Formula & Symmetry & Case & Method & Theoretical band gap [eV] \\
\hline
Cl$_6$CsMgTl (11$\bar{2}$0) surface & P312 & film thickness 6.6 Å & HSE06 & 3.32 \\
Mg2CdN2 & I4/mmm & (110) surface, 6.6 Å film & HSE06 & 1.43 \\